Calculated properties

NTa (P-6m2), decohesion at a (10-10) layer of interstitial boron atoms, WC-type structure, 2.95 B per nm² or 1 per 4 primitive cells of the plane, neutral cell, cut between atomic planes 1.70 Å apart, with N outermost on one side and Ta on the other, with B in the crystal before cleaving
functional: DFT-r2SCAN
remark: r2SCAN probably overstates the clean faces' magnetism
net Bader charge of boron: 0.26 e
nearest B–N separation: 1.322 Å
dilation normal to the plane of the sheet: 0.29 Å